Crystal  Space group  Method  Remark  Enthalpy of formation [eV/atom]
VMnIrRh  Pmmm  r2SCAN+rVV10  doubtful  -0.46
Mg2AuInS4  I-42m  hybrid DFT (HSE06)  -  -0.96
ScAgGa  P-62m  BEEF-vdW  -  -0.35
NbTa2W5  Pm  MACE-MPA-0 (machine-learned potential)  -  -0.07
CClF3  Cmc21  BEEF-vdW  -  -1.47
Mg7S2Se2Te3  R3m  DFT (PBEsol)  -  -1.06
U3Ru2NiAl3  P-62m  DFT (r2SCAN)  doubtful  -0.47
SrNiMnGe2  I-4m2  SCAN  doubtful: it includes the strain energy of another functional's geometry  -0.49
AgAu2Sb  Pmmm  DFT (PBEsol)  -  0.10
HfSb  P63/mmc  DFT (PBEsol)  -  -0.48
Al2GeS  I-42d  MACE-MPA-0 (machine-learned potential)  -  -0.41
HgSn4Se5  R-3m  rMS-RPBEl  doubtful: it includes the strain energy of another functional's geometry  -0.25